DFT results

* YbCuSb₂, (100)-oriented film, approximately 13 Å thick, with Lu on the outermost Yb sites: MS-B86bl DOS near E_F (about ±0.2 eV) 0.430 states/eV per atom
* Ni₂AuSn₂ [No. 156]: r²SCAN+rVV10 E_form -0.2 eV atom⁻¹
* wurtz-stannite MgCu₂SiS₄, gallium substituting for silicon (GaSi), 1 in every 4 substituted: PET-OMAD-S (machine-learned potential) ΔE_sub 0.3 eV
* Hf₂MoPd [No. 123], (110)-oriented surface, 4.7 Å thick: MS1 work function Φ 4.1 eV
* MnSnSb₂O₈ [No. 65], (010)-oriented surface, 3.4 Å thick: PET-OMat-S (machine-learned potential) (remark: not the ground state) surface energy 0.7 J/m^2
* Ga3AlP3Sb [P3m1], Ge substituting for Ga (site 2 of 6), 1 in 18: r²SCAN+rVV10 ΔE_sub 1.3 eV
* Mg₅Pt₂ [No. 15]: PBEsol Debye temperature from elastic constants 235.4 K
* L12 PtNi₃, germanium substituting for nickel (GeNi), 1 in every 24 substituted: PBEsol DOS near E_F (about ±0.4 eV) 1.491 states/eV per atom, DOS spin polarization near E_F -45.72 %, total spin magnetic moment of the cell 16.13 Bohr magnetons, maximum local spin moment 0.674 Bohr magnetons
* V3Mo2Pd [P4/mmm]: HSE06 calculated E_gap 0.0 eV
* BaIrRhB₂ [No. 119], (100)-oriented surface, 5.8 Å thick: PBEsol work function Φ 3.9 eV
* W₃VS₇Te [No. 1]: r²SCAN+SOC (remark: doubtful) DOS near E_F (about ±0.4 eV) 0.298 states/eV per atom
* Ba4AgAs [P2/m]: PBEsol DOS near E_F (about ±0.4 eV) 1.087 states/eV per atom